First-principles data

HSE06 run on AgSn4Sb5 (space group I4/mmm), (100) surface, 8.5 Å film finished: DOS near E_F (about ±0.2 eV) = 0.227 states/eV per atom
WC run on tetragonal Al8Ti (space group I4/mmm), (110) face, 12.2 Å thin film finished: E_vac − E_F = 4.16 eV
PBEsol run on Co2Ir3W, (110)-oriented slab, ~8 Å thick, indexed on the ordered crystal's axes, outermost Co replaced by Ni finished: DOS near E_F (about ±0.2 eV) = 1.358 states/eV per atom, DOS spin polarization near E_F = -13.40 %, largest local spin magnetic moment μ_spin = 0.953 μB
PET-OMAD-S (machine-learned potential) run on In3BN4 (space group P63mc) finished: bulk modulus = 165 GPa
PBEsol run on Ba5Ta4O15 (space group P-3m1), As substituting for O (site 3 of 3), 1 in 15 (remark: doubtful) finished: total spin moment m_s of the cell = 0.125 μB, largest local spin magnetic moment μ_spin = 0.054 μB
HSE06 run on AgAlO2 (space group P63/mmc), As substituting for Al, 5.56% As finished: calculated largest spacing between adjacent energy levels near the Fermi level = 1.792 eV, calculated HOMO-LUMO gap = 1.792 eV; vs measured: undoped AgAlO2 (orthorhombic β, Pna21): band gap = 2.95 eV
TM run on orthorhombic SbTi5 (space group Cmmm) (remark: doubtful: it includes the strain energy of another functional's geometry) finished: E_f = -0.30 eV atom⁻¹
HSE06 run on tetragonal As3Ca4K4P (space group I4mm) finished: atomic volume = 33.1 Å³ per atom